Calculated properties

1. intermetallic Ti₂Ni₂Rh (P4/mbm): r2SCAN R at λ = 450 nm 59 %, R at λ = 550 nm 54 %, R at λ = 633 nm 51 %, R at λ = 650 nm 51 %
2. Pd8Zn2Al (C2/m): r2SCAN R at λ = 450 nm 55 %, R at λ = 550 nm 60 %, R at λ = 633 nm 63 %, R at λ = 650 nm 64 %
3. intermetallic GdMg₂Ag (Fm-3m): r2SCAN R at λ = 450 nm 54 %, R at λ = 550 nm 48 %, R at λ = 633 nm 48 %, R at λ = 650 nm 48 %
4. Ba2In7Ge (P-4m2): r2SCAN R at λ = 450 nm 63 %, R at λ = 550 nm 58 %, R at λ = 633 nm 58 %, R at λ = 650 nm 58 %
5. intermetallic CePt₃ (Pm-3m): r2SCAN R at λ = 450 nm 59 %, R at λ = 550 nm 56 %, R at λ = 633 nm 50 %, R at λ = 650 nm 49 %
6. intermetallic CuBi₂ (C2/m): r2SCAN+rVV10 R at λ = 450 nm 68 %, R at λ = 550 nm 69 %, R at λ = 633 nm 68 %, R at λ = 650 nm 69 %
7. intermetallic SrYCu₁₀ (Pmmm): r2SCAN R at λ = 450 nm 52 %, R at λ = 550 nm 59 %, R at λ = 633 nm 66 %, R at λ = 650 nm 68 %
8. YSc₂PtGa₃Ge₂ (Amm2): r2SCAN R at λ = 450 nm 55 %, R at λ = 550 nm 53 %, R at λ = 633 nm 52 %, R at λ = 650 nm 52 %